First-principles data

GGA-PBEsol gives the band of the O-H stretch of weakly hydrogen-bonded OH bonded to Si (the lower in wavenumber of 2 such; one mode per cell) at the reacting site before the step O-SiMe3* + MoO2Cl2 → O-MoO2Cl* + SiMe3Cl (earlier: SiMe3(NMe2) binds at O-H and loses NMe2 as HNMe2) on low-cristobalite SiO2(101) (single-silanol coverage: 4.9 nm⁻²) (1.6 nm² cell) (remark: not checked against measurements; rough, from few k-points) an infrared intensity (per cell, summed over both in-plane directions) of 560 km/mol.